Simulation summary

* non-crystalline In2O3, In atom (bonded to 6 O; 2.79 Å from the defect) at interstitial H (charge +1; as a hydroxyl; nearest metals In at 2.4 Å, In at 2.4 Å, In at 2.8 Å, In at 2.9 Å and In at 3.3 Å): DFT (r2SCAN) (remark: not checked against measurements; a learned potential made the glass; without the cell's charged background, about 0.2 eV higher per unit of positive charge; with the core hole its sign may differ) ΔE_B(In 1s, initial state) with respect to the pristine-film In average -0.03 eV, initial-state contribution to the In 1s binding energy shift, referenced to the same atom with no defect present 0.05 eV
* non-crystalline InGaZnO4, In atom (bonded to 6 O; 2.68 Å from the defect) at interstitial H (charge +1; as a hydroxyl; nearest metals Zn at 2.3 Å, Zn at 2.4 Å, Zn at 2.5 Å, In at 2.5 Å and In at 2.7 Å): DFT (r2SCAN) (remark: not checked against measurements; a learned potential made the glass; without the cell's charged background, about 0.2 eV higher per unit of positive charge; with the core hole its sign may differ) ΔE_B(In 1s, initial state) with respect to the pristine-film In average -0.02 eV, initial-state contribution to the In 1s binding energy shift, referenced to the same atom with no defect present 0.00 eV
* a-In–Ga–Zn–O with cation ratio In:Ga:Zn = 5:1:6, In atom (bonded to 5 O; 2.61 Å from the defect) at interstitial H (charge -1; as a hydroxyl; nearest metals Zn at 2.3 Å, In at 2.6 Å, In at 2.8 Å, Zn at 2.9 Å and In at 2.9 Å): DFT (r2SCAN) (remark: not checked against measurements; a learned potential made the glass; it may ionize in a larger cell; metals trap two of the electrons, and in HSE06 such forms are almost never as stable as charge +1; without the cell's charged background, about 0.2 eV higher per unit of positive charge; with the core hole its sign may differ) ΔE_B(In 1s, initial state) with respect to the pristine-film In average 0.51 eV, initial-state contribution to the In 1s binding energy shift, referenced to the same atom with no defect present 0.22 eV
* a-In–Ga–Zn–O with cation ratio In:Ga:Zn = 2:1:1, In atom (bonded to 5 O; to 6 O without the defect; 3.25 Å from the defect) at interstitial H (charge -1; as H on metal; nearest metals In at 1.7 Å, In at 2.1 Å, Zn at 2.5 Å, In at 3.2 Å and In at 3.4 Å): DFT (r2SCAN) (remark: not checked against measurements; a learned potential made the glass; usually not the lowest form at this charge; includes a lasting rearrangement of the glass; without the cell's charged background, about 0.2 eV higher per unit of positive charge; with the core hole its sign may differ) ΔE_B(In 1s, initial state) with respect to the pristine-film In average -0.01 eV, initial-state contribution to the In 1s binding energy shift, referenced to the same atom with no defect present -0.19 eV
* a-In–Ga–Zn–O with cation ratio In:Ga:Zn = 10:1:1, In atom (neighbours O at 2.13, 2.15, 2.16 and 2.17 Å; H at 1.82 Å; nearest metal In at 3.17 Å; 1.82 Å from the defect) at an O vacancy holding one H (charge -1; as H on metal; the missing O was bonded to 3 In; nearest metals In at 2.1 Å, In at 2.2 Å, In at 2.3 Å, In at 2.6 Å and In at 3.6 Å): DFT (r2SCAN) (remark: not checked against measurements; a learned potential made the glass; it may ionize in a larger cell; metals trap two of the electrons, and in HSE06 such forms are almost never as stable as charge +1; without the cell's charged background, about 0.2 eV higher per unit of positive charge; with the core hole its sign may differ) ΔE_B(In 1s, initial state) with respect to the pristine-film In average 0.55 eV, initial-state contribution to the In 1s binding energy shift, referenced to the same atom with no defect present 0.43 eV
* a-In–Ga–Zn–O with cation ratio In:Ga:Zn = 4:2:3, In atom (bonded to 5 O; 2.75 Å from the defect) at interstitial H (charge -1; as a hydroxyl; nearest metals Zn at 2.5 Å, In at 2.7 Å, In at 2.7 Å, In at 2.9 Å and Ga at 3.1 Å): DFT (r2SCAN) (remark: not checked against measurements; a learned potential made the glass; it may ionize in a larger cell; metals trap two of the electrons, and in HSE06 such forms are almost never as stable as charge +1; without the cell's charged background, about 0.2 eV higher per unit of positive charge; with the core hole its sign may differ) ΔE_B(In 1s, initial state) with respect to the pristine-film In average 0.06 eV, initial-state contribution to the In 1s binding energy shift, referenced to the same atom with no defect present 0.16 eV
* amorphous ternary oxide containing indium and gallium in a mole ratio of 3 to 1, In atom (bonded to 6 O; 3.40 Å from the defect) at interstitial H (charge -1; as H on metal; nearest metals In at 1.7 Å, Ga at 2.3 Å, In at 3.0 Å, Ga at 3.2 Å and Ga at 3.2 Å): DFT (r2SCAN) (remark: not checked against measurements; a learned potential made the glass; the structure isn't a minimum in HSE06; usually not the lowest form at this charge; includes a lasting rearrangement of the glass; without the cell's charged background, about 0.2 eV higher per unit of positive charge; with the core hole its sign may differ) ΔE_B(In 1s, initial state) with respect to the pristine-film In average -0.04 eV, initial-state contribution to the In 1s binding energy shift, referenced to the same atom with no defect present -0.23 eV
* amorphous ternary oxide containing indium and gallium in a mole ratio of 1 to 1, In atom (bonded to 7 O; to 6 O without the defect; 3.94 Å from the defect) at an O vacancy (charge 0; the missing O was bonded to 3 In and 1 Ga; nearest metals Ga at 1.7 Å, In at 2.0 Å, In at 2.5 Å, In at 2.7 Å and In at 3.2 Å): DFT (r2SCAN) (remark: not checked against measurements; a learned potential made the glass; it may ionize in a larger cell; with the core hole its sign may differ) ΔE_B(In 1s, initial state) with respect to the pristine-film In average 0.51 eV, initial-state contribution to the In 1s binding energy shift, referenced to the same atom with no defect present 0.07 eV
* a-In–Ga–Zn–O with cation ratio In:Ga:Zn = 4:1:1, In atom (bonded to 4 O; 2.72 Å from the defect) at interstitial H (charge +1; as a hydroxyl; nearest metals In at 2.6 Å, In at 2.6 Å, In at 2.7 Å, In at 3.2 Å and In at 3.5 Å): DFT (r2SCAN) (remark: not checked against measurements; a learned potential made the glass; the structure isn't a minimum in HSE06; without the cell's charged background, about 0.2 eV higher per unit of positive charge; with the core hole its sign may differ) ΔE_B(In 1s, initial state) with respect to the pristine-film In average 0.69 eV, initial-state contribution to the In 1s binding energy shift, referenced to the same atom with no defect present -0.01 eV
* a-In–Ga–Zn–O with cation ratio In:Ga:Zn = 5:1:3, In atom (with a share of the trapped electrons; neighbours O at 2.20, 2.21, 2.23 and 2.23 Å; nearest metal In at 2.99 Å; 1.8 Å from the defect) at an O vacancy (charge 0; the missing O was bonded to 4 In; nearest metals In at 1.8 Å, In at 2.2 Å, In at 2.3 Å, In at 2.5 Å and In at 3.7 Å): DFT (r2SCAN) (remark: not checked against measurements; a learned potential made the glass; with the core hole its sign may differ) ΔE_B(In 1s, initial state) with respect to the pristine-film In average 0.31 eV, initial-state contribution to the In 1s binding energy shift, referenced to the same atom with no defect present 0.15 eV
* amorphous ternary oxide containing indium and gallium in a mole ratio of 1 to 2, In atom (bonded to 5 O; 3.73 Å from the defect) at interstitial H (charge -1; as a hydroxyl; nearest metals In at 2.6 Å, In at 2.7 Å, Ga at 2.9 Å, Ga at 3.0 Å and Ga at 3.2 Å): DFT (r2SCAN) (remark: not checked against measurements; a learned potential made the glass; metals trap two of the electrons, and in HSE06 such forms are almost never as stable as charge +1; includes a lasting rearrangement of the glass; without the cell's charged background, about 0.2 eV higher per unit of positive charge; with the core hole its sign may differ) ΔE_B(In 1s, initial state) with respect to the pristine-film In average 0.31 eV, initial-state contribution to the In 1s binding energy shift, referenced to the same atom with no defect present 0.02 eV
* amorphous In-Ga-Zn oxide (In:Ga:Zn = 3:1:2), In atom (with a share of the trapped electrons; neighbours O at 2.09, 2.17, 2.31, 2.42 and 2.45 Å; nearest metal In at 3.03 Å; 1.65 Å from the defect) at an O vacancy (charge 0; the missing O was bonded to 2 In and 1 Ga; nearest metals In at 1.5 Å, In at 1.6 Å, Ga at 2.9 Å, Ga at 3.1 Å and In at 3.4 Å): DFT (r2SCAN) (remark: not checked against measurements; a learned potential made the glass; it may ionize in a larger cell; includes a lasting rearrangement of the glass; with the core hole its sign may differ) ΔE_B(In 1s, initial state) with respect to the pristine-film In average 0.34 eV, initial-state contribution to the In 1s binding energy shift, referenced to the same atom with no defect present -0.09 eV
* amorphous ternary oxide containing indium and zinc in a mole ratio of 2 to 1, In atom (bonded to 6 O; 2.80 Å from the defect) at interstitial H (charge +1; as a hydroxyl; nearest metals Zn at 2.3 Å, In at 2.6 Å, In at 2.7 Å, In at 2.8 Å and In at 2.8 Å): DFT (r2SCAN) (remark: not checked against measurements; a learned potential made the glass; without the cell's charged background, about 0.2 eV higher per unit of positive charge; with the core hole its sign may differ) ΔE_B(In 1s, initial state) with respect to the pristine-film In average -0.27 eV, initial-state contribution to the In 1s binding energy shift, referenced to the same atom with no defect present 0.13 eV
* a-In–Ga–Zn–O with cation ratio In:Ga:Zn = 2:2:1, In atom (bonded to 6 O; 2.70 Å from the defect) at interstitial H (charge +1; as a hydroxyl; nearest metals Zn at 2.3 Å, Zn at 2.5 Å, In at 2.7 Å, Ga at 2.9 Å and Ga at 3.0 Å): DFT (r2SCAN) (remark: not checked against measurements; a learned potential made the glass; includes a lasting rearrangement of the glass; without the cell's charged background, about 0.2 eV higher per unit of positive charge; with the core hole its sign may differ) ΔE_B(In 1s, initial state) with respect to the pristine-film In average -0.57 eV, initial-state contribution to the In 1s binding energy shift, referenced to the same atom with no defect present -0.02 eV